Computed values

| crystal | space group | theory | result |
|---|---|---|---|
| GeNiPt₃ | #62 | r²SCAN | field gradient Vzz (Ni) 6.43 ×10²¹ V/m²; field gradient's asymmetry (Ni) 0.45; quadrupole coupling size (Ni) 25.2 MHz; highest NQR line (Ni) 13.0 MHz; field gradient Vzz (Ge) 7.56 ×10²¹ V/m²; field gradient's asymmetry (Ge) 0.10 |
| CS₂Sc₄ | #65 | r²SCAN | field gradient Vzz (C) -0.47 ×10²¹ V/m²; field gradient's asymmetry (C) 0.61; field gradient Vzz (S) 0.44 ×10²¹ V/m²; field gradient's asymmetry (S) 0.06; quadrupole coupling size (S) 0.734 MHz; highest NQR line (S) 0.367 MHz |
| Hf4GaC2Bi | P-6m2 | r²SCAN | field gradient Vzz (Ga) -17.7 ×10²¹ V/m²; field gradient's asymmetry (Ga) 0.00; quadrupole coupling size (Ga) 73.2 MHz; highest NQR line (Ga) 36.6 MHz; field gradient Vzz (C) 0.18 ×10²¹ V/m²; field gradient's asymmetry (C) 0.00 |
| AsBeH | #26 | r²SCAN | field gradient Vzz (Be) 0.078 ×10²¹ V/m²; field gradient's asymmetry (Be) 0.78; quadrupole coupling size (Be) 0.100 MHz; highest NQR line (Be) 0.055 MHz; field gradient Vzz (As) -31.0 ×10²¹ V/m²; field gradient's asymmetry (As) 0.54 |